crystal  case  theory  remark  infrared intensity (per cell, summed over both in-plane directions) [km/mol]
α-cristobalite SiO2(101) surface with 4.9 single silanol groups per nm²  band of the symmetric Si-O stretch of O bonded to two Si (mixed with the symmetric Si-O stretch of O bonded to C and Si; skeletal bend at Si bonded to four O; one mode per cell) at the reacting site after the step O-H* + Si(nPr)(OMe)3 → O-Si(OMe)3* + C3H8, supercell cross-section 1.6 nm²  DFT (PBEsol)  not checked against measurements; the product may have lower forms; rough, from few k-points  17